Relaxed structures from a DFT study of these cases:
- a 2-atom In cluster on monolayer 1T-PtSe2
- a single In adatom on monolayer 1T-PtSe2
- a 3-atom In cluster on monolayer 1T-PtSe2
- a 4-atom In cluster on monolayer 1T-PtSe2
- a 5-atom In cluster on monolayer 1T-PtSe2
- a 6-atom In cluster on monolayer 1T-PtSe2

They can include metastable forms and reference structures, such as a clean host or a free molecule. Learned potentials proposed many of the starting structures, and made any amorphous part.

A slab (In3Pt16Se32), relaxed in PBEsol:
51
Lattice="14.8016 0 0 7.4008 12.8186 0 0 0 21.2933" pbc="T T F"
Se 7.4 2.14 2.016
Se 11.099 8.544 2.017
Se 18.505 8.542 2.016
Se 14.801 8.575 1.974
Se 12.976 11.735 1.974
Se 16.623 11.734 1.974
Se 3.694 2.146 2.052
Se 14.801 2.136 2.095
Se 11.113 2.15 2.054
Se 5.545 5.338 2.069
Se 9.256 5.339 2.07
Se 12.943 5.328 2.054
Se 16.657 5.33 2.052
Se 7.402 8.551 2.069
Se 9.236 11.749 2.054
Se 20.37 11.754 2.054
Pt 5.555 3.192 3.348
Pt 9.247 3.193 3.346
Pt 11.109 6.42 3.349
Pt 14.801 6.445 3.306
Pt 18.493 6.42 3.348
Pt 9.264 9.615 3.349
Pt 12.958 9.618 3.297
Pt 16.646 9.617 3.296
Pt 20.34 9.617 3.346
Pt 11.132 12.8 3.306
Pt 14.801 12.812 3.296
Pt 18.471 12.801 3.303
Pt 1.87 3.216 3.379
Pt 12.933 3.215 3.384
Pt 7.4 6.409 3.36
Pt 7.401 12.798 3.383
Se 5.566 1.039 4.616
Se 9.236 1.04 4.615
Se 7.401 4.261 4.644
Se 5.54 7.484 4.644
Se 9.26 7.483 4.646
Se 12.968 7.505 4.618
Se 16.635 7.506 4.616
Se 11.133 10.683 4.618
Se 14.802 10.682 4.593
Se 18.471 10.683 4.614
Se 1.881 1.049 4.676
Se 12.92 1.05 4.679
Se 3.73 4.289 4.691
Se 11.071 4.29 4.697
Se 14.801 4.309 4.676
Se 7.401 10.648 4.695
In 14.799 0.194 6.79
In 13.118 3.104 6.79
In 16.459 3.094 6.798

A slab (In3Pt16Se32), relaxed in rev-vdW-DF2:
51
Lattice="14.8747 0 0 7.4374 12.8819 0 0 0 21.3984" pbc="T T F"
Se 7.436 2.147 1.997
Se 3.705 2.155 2.041
Se 11.173 2.159 2.041
Se 5.573 5.365 2.045
Se 9.3 5.365 2.044
Se 13.014 5.351 2.041
Se 16.734 5.352 2.042
Se 7.437 8.592 2.044
Se 11.16 8.59 1.996
Se 14.874 8.617 1.965
Se 18.593 8.587 1.998
Se 9.282 11.815 2.04
Se 13.041 11.793 1.964
Se 16.706 11.792 1.964
Se 20.471 11.817 2.041
Se 14.875 2.147 2.087
Pt 14.874 6.475 3.332
Pt 13.022 9.665 3.32
Pt 16.728 9.665 3.317
Pt 11.185 12.864 3.331
Pt 14.875 12.875 3.316
Pt 18.565 12.866 3.327
Pt 1.878 3.231 3.401
Pt 5.582 3.207 3.358
Pt 9.293 3.208 3.356
Pt 12.997 3.231 3.402
Pt 7.437 6.441 3.369
Pt 11.164 6.451 3.356
Pt 18.584 6.45 3.358
Pt 9.31 9.663 3.355
Pt 20.44 9.665 3.356
Pt 7.437 12.86 3.402
Se 14.876 10.736 4.647
Se 5.595 1.048 4.666
Se 9.282 1.05 4.665
Se 1.884 1.056 4.738
Se 12.989 1.059 4.74
Se 3.754 4.314 4.733
Se 7.437 4.281 4.683
Se 11.12 4.316 4.736
Se 14.872 4.323 4.74
Se 5.567 7.521 4.683
Se 9.307 7.521 4.683
Se 13.027 7.539 4.668
Se 16.721 7.542 4.667
Se 7.438 10.692 4.735
Se 11.183 10.733 4.667
Se 18.566 10.735 4.665
In 14.868 0.14 6.922
In 13.134 3.142 6.923
In 16.583 3.133 6.931

A slab (In4Pt16Se32), relaxed in r2SCAN+rVV10:
52
Lattice="14.7368 0 0 7.3684 12.7624 0 0 0 21.2" pbc="T T F"
Se 3.682 2.126 1.983
Se 7.381 2.189 1.977
Se 11.048 2.161 2.015
Se 14.707 2.176 1.972
Se 5.586 5.297 1.976
Se 9.217 5.32 1.998
Se 12.905 5.307 1.995
Se 16.54 5.322 1.979
Se 7.397 8.487 2.01
Se 11.05 8.52 1.996
Se 14.71 8.493 2.012
Se 18.42 8.528 2.01
Se 9.24 11.647 1.969
Se 12.876 11.66 1.976
Se 16.596 11.691 2.011
Se 20.248 11.693 2.012
Pt 0.011 0.006 3.268
Pt 7.363 0.007 3.271
Pt 11.052 0.009 3.347
Pt 5.525 3.19 3.318
Pt 9.212 3.22 3.346
Pt 12.885 3.216 3.348
Pt 16.571 3.196 3.303
Pt 3.688 6.374 3.273
Pt 7.394 6.368 3.343
Pt 11.055 6.381 3.331
Pt 14.715 6.375 3.342
Pt 5.533 9.569 3.342
Pt 9.227 9.551 3.345
Pt 12.878 9.556 3.343
Pt 16.575 9.571 3.344
Pt 11.053 12.752 3.302
Se 1.833 1.058 4.6
Se 5.533 1.053 4.613
Se 3.679 4.266 4.613
Se 9.179 1.089 4.669
Se 12.914 1.092 4.669
Se 7.358 4.249 4.669
Se 11.052 4.256 4.695
Se 14.745 4.251 4.662
Se 5.535 7.409 4.664
Se 9.21 7.443 4.693
Se 12.886 7.439 4.679
Se 16.563 7.421 4.672
Se 7.402 10.636 4.664
Se 11.054 10.644 4.661
Se 14.708 10.635 4.673
Se 18.427 10.636 4.679
In 11.057 0.875 6.86
In 6.354 9.095 6.87
In 15.874 9.159 6.863
In 18.503 10.633 7.452

A slab (In4Pt16Se32), relaxed in r2SCAN+rVV10:
52
Lattice="14.7368 0 0 7.3684 12.7624 0 0 0 21.2" pbc="T T F"
Se 3.644 2.135 1.988
Se 7.443 2.098 1.961
Se 11.07 2.137 1.997
Se 14.755 2.12 2.005
Se 5.512 5.334 2.011
Se 9.243 5.294 2.002
Se 12.898 5.337 2.005
Se 16.558 5.306 2.035
Se 7.35 8.498 2.001
Se 11.079 8.459 1.969
Se 14.723 8.469 1.987
Se 18.428 8.488 2.011
Se 9.181 11.746 1.969
Se 12.893 11.698 1.982
Se 20.259 11.739 2.002
Se 16.591 11.778 1.961
Pt 3.675 0.004 3.302
Pt 7.369 0 3.314
Pt 11.055 0.031 3.338
Pt 14.727 0.023 3.345
Pt 5.532 3.178 3.267
Pt 9.239 3.177 3.338
Pt 12.902 3.195 3.337
Pt 7.371 6.372 3.332
Pt 11.068 6.362 3.345
Pt 9.218 9.576 3.267
Pt 12.893 9.562 3.302
Pt 16.571 9.583 3.267
Pt 20.256 9.578 3.332
Pt 16.556 3.185 3.359
Pt 14.72 6.364 3.359
Pt 18.416 6.378 3.363
Se 5.524 1.072 4.611
Se 11.04 10.628 4.6
Se 14.743 10.629 4.611
Se 1.85 1.054 4.666
Se 9.203 1.059 4.664
Se 12.894 1.06 4.695
Se 3.676 4.224 4.696
Se 7.377 4.213 4.652
Se 14.724 4.247 4.693
Se 11.049 4.256 4.695
Se 9.236 7.441 4.654
Se 5.543 7.454 4.671
Se 12.89 7.456 4.666
Se 16.548 7.452 4.695
Se 7.378 10.66 4.654
Se 18.39 10.664 4.652
In 17.905 6.083 6.79
In 8.277 5.888 6.856
In 20.29 10.605 6.856
In 5.762 7.581 7.435

A slab (In4Pt16Se32), relaxed in r2SCAN+rVV10:
52
Lattice="14.7368 0 0 7.3684 12.7624 0 0 0 21.2" pbc="T T F"
Se 11.052 8.506 1.918
Se 3.685 2.123 1.992
Se 7.363 2.132 1.989
Se 11.052 2.11 2.006
Se 14.743 2.132 1.981
Se 5.529 5.32 2.001
Se 16.575 5.322 1.993
Se 9.227 5.365 1.996
Se 12.868 5.36 1.99
Se 7.416 8.5 1.996
Se 14.703 8.507 1.994
Se 18.422 8.503 1.991
Se 9.234 11.653 1.987
Se 12.874 11.667 1.991
Se 16.597 11.709 2.005
Se 20.25 11.706 2.006
Pt 7.361 0.009 3.312
Pt 14.743 0.015 3.308
Pt 1.846 3.193 3.316
Pt 5.523 3.192 3.321
Pt 9.198 3.193 3.312
Pt 12.91 3.187 3.309
Pt 3.683 6.378 3.322
Pt 7.375 6.385 3.335
Pt 11.052 6.428 3.328
Pt 14.727 6.386 3.322
Pt 9.251 9.547 3.325
Pt 5.523 9.56 3.314
Pt 12.859 9.55 3.324
Pt 16.583 9.562 3.316
Pt 11.051 12.751 3.32
Pt 11.054 0 3.355
Se 1.846 1.063 4.635
Se 5.521 1.061 4.64
Se 3.683 4.254 4.648
Se 7.367 4.255 4.647
Se 14.738 4.257 4.637
Se 5.526 7.444 4.648
Se 16.575 7.442 4.642
Se 9.209 1.054 4.719
Se 12.9 1.067 4.712
Se 11.055 4.202 4.676
Se 9.218 7.45 4.668
Se 12.888 7.449 4.657
Se 11.053 10.627 4.655
Se 18.412 10.638 4.721
Se 7.328 10.664 4.675
Se 14.771 10.658 4.67
In 11.023 2.058 6.767
In 20.182 11.728 6.764
In 16.642 11.752 6.803
In 11.039 0.014 9.074

A slab (In4Pt16Se32), relaxed in r2SCAN+rVV10:
52
Lattice="14.7368 0 0 7.3684 12.7624 0 0 0 21.2" pbc="T T F"
Se 3.675 2.123 1.989
Se 7.377 2.122 1.986
Se 11.009 2.132 1.972
Se 14.782 2.133 1.972
Se 5.525 5.327 1.988
Se 9.187 5.304 2.008
Se 12.894 5.345 2.033
Se 16.601 5.305 2.013
Se 7.347 8.464 1.969
Se 11.074 8.497 2.031
Se 14.715 8.497 2.033
Se 18.441 8.465 1.972
Se 9.238 11.736 1.972
Se 12.895 11.725 2.01
Se 16.553 11.733 1.973
Se 20.264 11.699 1.967
Pt 0.007 0.004 3.293
Pt 3.69 0.024 3.337
Pt 7.364 0.024 3.337
Pt 11.048 0.003 3.293
Pt 1.865 3.184 3.34
Pt 5.527 3.19 3.312
Pt 9.187 3.183 3.336
Pt 12.896 3.184 3.282
Pt 3.702 6.364 3.34
Pt 7.35 6.364 3.337
Pt 5.527 9.565 3.294
Pt 9.204 9.576 3.278
Pt 16.586 9.575 3.281
Pt 11.045 6.379 3.365
Pt 14.742 6.379 3.367
Pt 12.894 9.58 3.366
Se 12.896 1.068 4.602
Se 7.372 10.633 4.601
Se 18.418 10.633 4.602
Se 1.832 1.057 4.656
Se 5.527 1.078 4.675
Se 9.222 1.058 4.655
Se 3.698 4.246 4.677
Se 7.356 4.246 4.675
Se 11.034 4.216 4.676
Se 14.754 4.215 4.679
Se 9.167 7.449 4.678
Se 12.892 7.446 4.721
Se 5.528 7.457 4.656
Se 16.622 7.45 4.679
Se 11.025 10.67 4.677
Se 14.763 10.67 4.678
In 10.314 5.952 6.881
In 15.474 5.957 6.888
In 12.892 10.449 6.89
In 12.891 7.459 7.497

A slab (In4Pt16Se32, net moment 2 μB), relaxed in r2SCAN+rVV10:
52
Lattice="14.7368 0 0 7.3684 12.7624 0 0 0 21.2" pbc="T T F"
Se 7.369 8.52 1.909
Se 3.682 2.128 2.001
Se 7.369 2.116 2.02
Se 11.055 2.129 2.002
Se 14.736 2.127 1.999
Se 5.538 5.337 1.983
Se 9.2 5.338 1.984
Se 12.895 5.316 2
Se 16.578 5.316 1.999
Se 11.038 8.508 1.988
Se 14.737 8.504 2.002
Se 18.436 8.508 1.987
Se 9.203 11.685 1.986
Se 12.906 11.705 2.019
Se 16.567 11.705 2.019
Se 20.27 11.686 1.986
Pt 3.677 0.008 3.326
Pt 11.059 0.008 3.327
Pt 5.515 3.194 3.323
Pt 9.222 3.194 3.324
Pt 12.898 3.192 3.328
Pt 16.576 3.192 3.327
Pt 3.691 6.383 3.317
Pt 7.368 6.421 3.289
Pt 11.046 6.383 3.319
Pt 14.737 6.376 3.328
Pt 5.552 9.556 3.294
Pt 9.184 9.556 3.295
Pt 12.896 9.559 3.326
Pt 16.578 9.559 3.326
Pt 7.368 12.755 3.318
Pt 14.737 12.759 3.365
Se 1.835 1.061 4.649
Se 12.902 1.061 4.649
Se 3.683 4.261 4.648
Se 11.054 4.261 4.65
Se 16.585 7.436 4.649
Se 5.536 7.451 4.634
Se 9.2 7.451 4.635
Se 7.368 10.624 4.634
Se 5.534 1.057 4.727
Se 9.201 1.058 4.728
Se 7.368 4.235 4.66
Se 14.737 4.253 4.655
Se 12.889 7.438 4.651
Se 11.068 10.645 4.663
Se 14.737 10.637 4.722
Se 18.406 10.644 4.662
In 7.366 2.047 6.855
In 12.984 11.711 6.887
In 16.491 11.717 6.885
In 7.368 -0.001 9.139

A slab (In4Pt16Se32, net moment 2 μB), relaxed in r2SCAN+rVV10:
52
Lattice="14.7368 0 0 7.3684 12.7624 0 0 0 21.2" pbc="T T F"
Se 11.057 8.507 1.913
Se 3.684 2.128 1.999
Se 7.364 2.128 2.002
Se 11.052 2.114 2.019
Se 14.739 2.129 2.001
Se 5.524 5.317 2
Se 9.22 5.334 1.986
Se 12.884 5.335 1.984
Se 16.58 5.317 1.999
Se 7.391 8.508 1.984
Se 14.717 8.51 1.986
Se 18.42 8.505 2.001
Se 9.222 11.678 1.983
Se 12.886 11.682 1.988
Se 16.591 11.706 2.019
Se 20.254 11.704 2.019
Pt 0.008 0.008 3.323
Pt 7.36 0.008 3.326
Pt 1.845 3.193 3.327
Pt 5.522 3.192 3.328
Pt 9.199 3.196 3.323
Pt 12.905 3.192 3.325
Pt 3.683 6.377 3.328
Pt 7.373 6.385 3.317
Pt 11.052 6.415 3.296
Pt 14.73 6.385 3.316
Pt 5.524 9.559 3.322
Pt 9.243 9.553 3.294
Pt 12.866 9.556 3.298
Pt 16.583 9.562 3.326
Pt 11.052 12.756 3.316
Pt 11.052 0.001 3.364
Se 1.849 1.061 4.647
Se 5.517 1.061 4.65
Se 7.366 4.263 4.65
Se 14.738 4.262 4.647
Se 5.532 7.439 4.649
Se 9.217 7.449 4.637
Se 12.886 7.449 4.637
Se 16.572 7.44 4.648
Se 11.052 10.626 4.637
Se 9.215 1.063 4.724
Se 12.887 1.058 4.726
Se 11.053 4.236 4.66
Se 3.683 4.254 4.655
Se 7.352 10.645 4.659
Se 14.755 10.645 4.663
Se 18.424 10.643 4.726
In 11.016 2.059 6.869
In 16.622 11.749 6.871
In 20.187 11.726 6.861
In 11.026 0.002 9.127

A slab (In4Pt16Se32), relaxed in PBEsol:
52
Lattice="14.8016 0 0 7.4008 12.8186 0 0 0 21.2933" pbc="T T F"
Se 3.696 2.133 2.031
Se 7.405 2.133 2.031
Se 11.054 2.145 2.008
Se 14.849 2.145 2.008
Se 5.551 5.346 2.03
Se 7.385 8.501 2.009
Se 18.518 8.501 2.009
Se 9.283 11.787 2.01
Se 16.62 11.787 2.009
Se 20.352 11.75 1.997
Se 9.234 5.332 2.058
Se 16.669 5.332 2.057
Se 12.951 5.374 2.092
Se 11.129 8.53 2.094
Se 14.774 8.53 2.093
Se 12.951 11.769 2.06
Pt 0.006 0.004 3.295
Pt 11.095 0.004 3.295
Pt 5.551 3.205 3.332
Pt 12.951 3.195 3.29
Pt 5.551 9.607 3.296
Pt 9.244 9.619 3.292
Pt 16.66 9.619 3.292
Pt 3.707 0.023 3.353
Pt 7.394 0.023 3.352
Pt 1.873 3.199 3.35
Pt 9.228 3.199 3.351
Pt 3.717 6.392 3.351
Pt 7.384 6.392 3.351
Pt 11.09 6.403 3.4
Pt 14.813 6.403 3.4
Pt 12.952 9.627 3.402
Se 1.837 1.062 4.632
Se 9.264 1.061 4.632
Se 12.951 1.069 4.573
Se 5.551 7.492 4.632
Se 7.401 10.682 4.574
Se 18.502 10.682 4.574
Se 5.551 1.079 4.664
Se 11.085 4.223 4.665
Se 14.818 4.223 4.664
Se 3.709 4.268 4.662
Se 7.392 4.268 4.662
Se 9.2 7.488 4.666
Se 12.952 7.476 4.732
Se 16.703 7.488 4.665
Se 11.067 10.721 4.667
Se 14.837 10.722 4.667
In 10.408 6.008 6.827
In 15.5 6.005 6.828
In 12.953 10.407 6.826
In 12.954 7.472 7.534

A slab (In4Pt16Se32), relaxed in rev-vdW-DF2:
52
Lattice="14.8747 0 0 7.4374 12.8819 0 0 0 21.3984" pbc="T T F"
Se 3.712 2.145 2.004
Se 7.444 2.145 2.004
Se 11.118 2.151 2.005
Se 14.913 2.151 2.004
Se 5.579 5.374 2.008
Se 9.275 5.355 2.036
Se 16.756 5.354 2.035
Se 7.419 8.55 2.003
Se 18.611 8.55 2.003
Se 9.319 11.841 2.002
Se 13.015 11.834 2.03
Se 16.712 11.841 2.002
Se 20.453 11.808 2
Se 13.015 5.395 2.074
Se 11.179 8.575 2.072
Se 14.852 8.576 2.071
Pt 0.005 0.003 3.328
Pt 11.151 0.003 3.328
Pt 5.578 3.22 3.335
Pt 13.015 3.212 3.323
Pt 5.578 9.655 3.329
Pt 9.288 9.665 3.319
Pt 16.743 9.666 3.318
Pt 3.724 0.022 3.361
Pt 7.432 0.021 3.361
Pt 1.881 3.215 3.365
Pt 9.275 3.214 3.365
Pt 3.734 6.424 3.366
Pt 7.422 6.424 3.366
Pt 11.143 6.434 3.405
Pt 14.888 6.434 3.404
Pt 13.015 9.681 3.402
Se 13.015 1.075 4.641
Se 7.439 10.733 4.641
Se 18.591 10.734 4.64
Se 1.854 1.068 4.684
Se 5.578 1.086 4.697
Se 9.302 1.068 4.683
Se 3.731 4.285 4.7
Se 7.425 4.285 4.701
Se 11.135 4.254 4.71
Se 14.896 4.255 4.71
Se 5.578 7.522 4.685
Se 9.251 7.518 4.711
Se 16.78 7.517 4.709
Se 11.13 10.773 4.706
Se 14.9 10.773 4.705
Se 13.016 7.519 4.771
In 10.414 6.011 6.966
In 15.625 6.007 6.965
In 13.016 10.583 6.975
In 13.021 7.548 7.657

A slab (In4Pt16Se32, net moment 2 μB), relaxed in PBEsol:
52
Lattice="14.8016 0 0 7.4008 12.8186 0 0 0 21.2933" pbc="T T F"
Se 3.697 2.139 2.031
Se 7.4 2.138 2.041
Se 11.104 2.139 2.03
Se 14.802 2.129 2.034
Se 12.945 5.345 2.035
Se 16.658 5.345 2.036
Se 5.571 5.37 2.05
Se 9.23 5.371 2.048
Se 7.4 8.549 2.007
Se 11.068 8.547 2.047
Se 14.802 8.541 2.029
Se 18.535 8.547 2.049
Se 9.237 11.72 2.046
Se 20.367 11.72 2.046
Se 12.953 11.752 2.037
Se 16.651 11.751 2.037
Pt 3.694 0.008 3.33
Pt 7.401 -0.001 3.342
Pt 11.107 0.008 3.329
Pt 5.54 3.206 3.332
Pt 9.262 3.207 3.331
Pt 12.955 3.207 3.328
Pt 16.648 3.206 3.329
Pt 3.707 6.412 3.343
Pt 7.401 6.443 3.35
Pt 11.095 6.413 3.342
Pt 14.802 6.406 3.33
Pt 9.225 9.598 3.349
Pt 12.954 9.604 3.328
Pt 16.649 9.604 3.329
Pt 7.401 12.811 3.34
Pt 5.577 9.598 3.35
Se 1.848 1.072 4.626
Se 12.953 1.072 4.625
Se 3.695 4.272 4.628
Se 11.107 4.273 4.627
Se 14.801 4.273 4.626
Se 12.954 7.475 4.627
Se 16.649 7.474 4.627
Se 5.565 1.057 4.678
Se 9.238 1.058 4.676
Se 7.401 4.227 4.659
Se 5.551 7.478 4.657
Se 9.251 7.478 4.656
Se 7.401 10.682 4.655
Se 11.138 10.704 4.654
Se 14.802 10.696 4.672
Se 18.465 10.704 4.654
In 7.4 2.023 6.819
In 13.058 11.784 6.835
In 16.545 11.789 6.834
In 14.801 12.813 9.089

A slab (In4Pt16Se32, net moment 2 μB), relaxed in rev-vdW-DF2:
52
Lattice="14.8747 0 0 7.4374 12.8819 0 0 0 21.3984" pbc="T T F"
Se 7.437 8.594 1.942
Se 3.714 2.149 2.029
Se 7.437 2.141 2.044
Se 11.161 2.149 2.029
Se 14.875 2.146 2.03
Se 5.588 5.386 2.018
Se 9.286 5.387 2.017
Se 13.015 5.366 2.03
Se 16.734 5.366 2.03
Se 11.138 8.587 2.019
Se 14.875 8.583 2.03
Se 18.611 8.587 2.02
Se 9.287 11.793 2.019
Se 13.023 11.812 2.043
Se 16.727 11.812 2.043
Se 20.462 11.793 2.019
Pt 7.437 6.479 3.326
Pt 5.607 9.644 3.33
Pt 9.268 9.644 3.33
Pt 3.712 0.008 3.357
Pt 7.437 -0.001 3.387
Pt 11.163 0.008 3.357
Pt 5.566 3.223 3.355
Pt 9.308 3.224 3.355
Pt 13.019 3.222 3.359
Pt 16.73 3.222 3.36
Pt 3.724 6.443 3.352
Pt 11.15 6.443 3.351
Pt 14.875 6.436 3.359
Pt 13.018 9.65 3.356
Pt 16.731 9.65 3.357
Pt 7.437 12.875 3.353
Se 1.853 1.072 4.683
Se 5.588 1.067 4.748
Se 9.287 1.067 4.747
Se 13.021 1.072 4.683
Se 3.716 4.3 4.682
Se 7.437 4.276 4.689
Se 11.158 4.3 4.682
Se 14.875 4.294 4.689
Se 5.587 7.519 4.673
Se 9.288 7.52 4.673
Se 13.011 7.508 4.682
Se 16.738 7.508 4.683
Se 7.437 10.724 4.674
Se 11.171 10.743 4.689
Se 14.875 10.745 4.747
Se 18.578 10.744 4.691
In 7.437 2.104 6.945
In 13.067 11.817 6.963
In 16.683 11.82 6.963
In 14.874 12.88 9.264

A slab (In5Pt16Se32, net moment 0.9 μB), relaxed in r2SCAN+rVV10:
53
Lattice="14.7368 0 0 7.3684 12.7624 0 0 0 21.2" pbc="T T F"
Se 7.349 2.106 2.039
Se 11.081 2.087 1.97
Se 14.741 2.114 1.998
Se 5.521 5.348 1.985
Se 12.9 5.311 1.997
Se 16.578 5.349 1.989
Se 9.189 5.362 1.959
Se 7.379 8.505 1.97
Se 11.015 8.506 1.966
Se 14.78 8.484 1.978
Se 18.409 8.543 1.954
Se 9.193 11.688 2.001
Se 12.905 11.73 2.042
Se 16.629 11.666 1.967
Se 20.241 11.716 1.96
Se 3.698 2.119 2.055
Pt 1.846 3.196 3.331
Pt 9.228 3.193 3.273
Pt 12.895 3.175 3.317
Pt 7.359 6.408 3.322
Pt 11.045 6.385 3.303
Pt 14.74 6.381 3.331
Pt 18.419 6.414 3.312
Pt 9.188 9.565 3.328
Pt 12.9 9.56 3.276
Pt 16.594 9.571 3.328
Pt 20.254 9.58 3.293
Pt 18.43 12.743 3.331
Pt 22.081 12.746 3.325
Pt 5.533 3.221 3.353
Pt 11.043 12.745 3.368
Pt 14.776 12.736 3.355
Se 11.043 4.25 4.61
Se 9.21 7.442 4.648
Se 12.887 7.453 4.622
Se 1.802 1.014 4.716
Se 5.489 1.101 4.722
Se 9.252 1.072 4.675
Se 12.889 1.055 4.658
Se 3.691 4.317 4.701
Se 7.407 4.297 4.665
Se 14.735 4.25 4.661
Se 5.518 7.458 4.652
Se 16.582 7.454 4.66
Se 7.345 10.624 4.651
Se 11.044 10.573 4.679
Se 14.742 10.582 4.674
Se 18.425 10.63 4.658
In 15.119 12.55 6.826
In 2.221 2.99 6.878
In 5.591 4.365 6.872
In 10.217 12.215 6.866
In 5.165 1.382 7.492

A slab (In5Pt16Se32, net moment 1 μB), relaxed in r2SCAN+rVV10:
53
Lattice="14.7368 0 0 7.3684 12.7624 0 0 0 21.2" pbc="T T F"
Se 16.589 11.712 1.912
Se 3.675 2.136 2.017
Se 7.398 2.109 1.964
Se 11.029 2.128 1.986
Se 14.734 2.138 2.026
Se 5.518 5.32 2.002
Se 9.215 5.313 2.002
Se 12.896 5.327 2.014
Se 16.589 5.291 2.027
Se 7.363 8.534 1.983
Se 11.05 8.507 2.009
Se 14.739 8.538 2.003
Se 18.404 8.524 2.001
Se 9.2 11.706 2.004
Se 12.934 11.66 1.963
Se 20.282 11.694 1.972
Pt 0 0 3.338
Pt 5.532 3.196 3.318
Pt 9.212 3.182 3.331
Pt 12.872 3.195 3.328
Pt 3.7 6.379 3.336
Pt 7.367 6.399 3.31
Pt 11.049 6.384 3.336
Pt 14.734 6.374 3.334
Pt 9.203 9.577 3.322
Pt 12.893 9.571 3.335
Pt 16.578 9.614 3.307
Pt 20.258 9.585 3.317
Pt 11.048 12.744 3.307
Pt 14.767 12.739 3.274
Pt 18.412 12.753 3.28
Pt 1.845 3.188 3.369
Se 5.541 1.038 4.615
Se 9.198 1.048 4.644
Se 5.533 7.463 4.646
Se 9.201 7.453 4.646
Se 11.049 10.634 4.645
Se 14.742 10.653 4.64
Se 18.419 10.656 4.627
Se 1.819 1.065 4.727
Se 12.891 1.065 4.656
Se 3.687 4.242 4.716
Se 14.734 4.222 4.723
Se 7.377 4.256 4.655
Se 11.042 4.255 4.662
Se 12.895 7.447 4.663
Se 16.582 7.41 4.684
Se 7.362 10.636 4.652
In 15.077 2.311 6.85
In 6.753 2.364 6.856
In 16.382 5.468 6.907
In 3.788 2.949 7.234
In 16.42 3.707 9.235

A slab (In5Pt16Se32, net moment 1 μB), relaxed in r2SCAN+rVV10:
53
Lattice="14.7368 0 0 7.3684 12.7624 0 0 0 21.2" pbc="T T F"
Se 7.34 8.523 1.905
Se 3.68 2.131 1.992
Se 7.374 2.121 2.025
Se 11.055 2.12 2.027
Se 14.732 2.125 2.004
Se 5.527 5.346 1.984
Se 9.193 5.326 1.99
Se 12.894 5.326 1.993
Se 16.575 5.318 2.005
Se 11.027 8.507 1.977
Se 14.733 8.514 2.004
Se 18.437 8.499 1.988
Se 9.204 11.668 1.962
Se 12.918 11.692 2.002
Se 16.6 11.713 2.029
Se 20.278 11.681 1.98
Pt 3.683 0.003 3.297
Pt 5.511 3.201 3.318
Pt 9.222 3.193 3.344
Pt 12.896 3.207 3.33
Pt 16.576 3.191 3.328
Pt 7.364 6.416 3.288
Pt 11.043 6.385 3.315
Pt 14.734 6.383 3.326
Pt 18.419 6.382 3.328
Pt 9.171 9.55 3.29
Pt 5.552 9.556 3.301
Pt 12.887 9.555 3.318
Pt 16.571 9.566 3.328
Pt 7.379 12.746 3.313
Pt 14.742 12.76 3.349
Pt 11.076 0.004 3.352
Se 1.851 1.051 4.638
Se 5.536 7.449 4.638
Se 9.194 7.448 4.628
Se 12.883 7.438 4.649
Se 7.369 10.62 4.636
Se 11.069 10.647 4.647
Se 5.539 1.048 4.707
Se 12.941 1.071 4.67
Se 7.361 4.234 4.676
Se 3.68 4.259 4.651
Se 11.053 4.272 4.657
Se 14.739 4.263 4.655
Se 16.574 7.448 4.654
Se 18.43 10.607 4.666
Se 14.725 10.652 4.709
Se 9.187 1.084 4.759
In 7.291 1.952 6.811
In 18.361 12.617 6.808
In 12.445 11.993 6.923
In 15.68 11.341 7.229
In 6.682 0.129 9.222

A slab (In5Pt16Se32, net moment 1 μB), relaxed in r2SCAN+rVV10:
53
Lattice="14.7368 0 0 7.3684 12.7624 0 0 0 21.2" pbc="T T F"
Se 7.336 2.115 1.949
Se 11.082 2.112 1.948
Se 9.201 11.756 1.946
Se 3.657 2.112 1.976
Se 14.775 2.098 1.969
Se 5.531 5.34 2.008
Se 9.21 5.348 1.99
Se 12.892 5.341 2
Se 16.579 5.326 2.012
Se 7.382 8.503 2.043
Se 11.041 8.501 2.037
Se 14.738 8.514 2.021
Se 18.422 8.515 2.022
Se 12.867 11.685 2
Se 16.58 11.687 1.991
Se 20.296 11.682 2
Pt 9.21 3.191 3.246
Pt 1.842 3.187 3.325
Pt 5.505 3.188 3.297
Pt 12.914 3.189 3.286
Pt 14.738 6.386 3.342
Pt 18.421 6.386 3.344
Pt 9.212 9.609 3.326
Pt 12.888 9.574 3.347
Pt 16.579 9.577 3.346
Pt 7.387 12.76 3.324
Pt 11.032 12.761 3.316
Pt 14.72 12.754 3.301
Pt 18.438 12.751 3.301
Pt 7.364 6.379 3.358
Pt 11.061 6.381 3.351
Pt 5.533 9.574 3.351
Se 5.531 1.074 4.648
Se 9.209 1.099 4.591
Se 12.887 1.075 4.649
Se 11.014 4.213 4.648
Se 14.727 4.243 4.644
Se 1.843 1.068 4.656
Se 3.689 4.247 4.652
Se 7.399 4.199 4.654
Se 5.524 7.444 4.682
Se 9.215 7.378 4.736
Se 12.898 7.444 4.676
Se 16.579 7.447 4.673
Se 7.38 10.653 4.667
Se 11.04 10.654 4.657
Se 14.736 10.654 4.66
Se 18.424 10.652 4.662
In 9.202 5.358 6.861
In 7.072 2.844 7.217
In 11.402 2.889 7.225
In 9.269 0.728 7.348
In 9.213 3.751 9.255
